With r²SCAN, we obtain for an O atom (of a hydroxyl; neighbours In at 2.12 Å (which has 6 O), In at 2.17 Å (5 O); H at 0.970 Å; 0.97 Å from the defect) at interstitial H (charge -1; as a hydroxyl; nearest metals In at 2.6 Å, In at 2.6 Å, Zn at 2.8 Å, In at 2.9 Å and Zn at 3.1 Å) in amorphous In-Ga-Zn oxide (In:Ga:Zn = 2:1:2) (remark: such values missed their lab check; a learned potential made the glass; it may ionize in a larger cell; metals trap two of the electrons, and in HSE06 such forms are almost never as stable as charge +1) an oxygen-17 quadrupolar coupling C_Q of -6.58 MHz and an electric field gradient asymmetry parameter of 0.65. Calculations on an O atom (bonded to 4 Zn at 1.93 to 2.03 Å) in indium zinc oxide (amorphous, 1 In per 5 Zn) (quenched sample no. 3, free of defects) with r2SCAN with semicore states (remark: such values missed their lab check; a learned potential made the glass) yield an oxygen-17 quadrupolar coupling C_Q of 2.98 MHz. Calculations on an O atom (bonded to 1 In, 1 Ga and 1 Zn; 3.63 Å from the defect) at an O vacancy with one H 2.5 Å away (charge -1; as H on metal; the missing O was bonded to 2 Ga and 1 Zn; the metals nearest to the vacant site are Ga at 1.4 Å, Zn at 1.6 Å, Ga at 2.9 Å, Ga at 3.4 Å and Zn at 3.4 Å) in amorphous In-Ga-Zn oxide (In:Ga:Zn = 2:3:1) with LAK on r2SCAN geometries (remark: such values missed their lab check; a learned potential made the glass; metals trap two of the electrons, and in HSE06 such forms are almost never as stable as charge +1) yield an oxygen-17 quadrupolar coupling C_Q of 5.49 MHz. Calculations on an O atom (bonded to 1 In and 2 Ga; 3.66 Å from the defect) at an O vacancy (charge +2; the missing O was bonded to 2 In and 2 Zn; nearest metals Zn at 2.1 Å, In at 2.2 Å, In at 2.3 Å, Zn at 2.5 Å and Ga at 2.7 Å) in a-InGaZnO<sub>4</sub> (cooling rate 3 K/ps) with r²SCAN (remark: such values missed their lab check; a learned potential made the glass; includes a lasting rearrangement of the glass) yield an oxygen-17 quadrupolar coupling C_Q of 5.23 MHz and an electric field gradient asymmetry parameter of 0.44.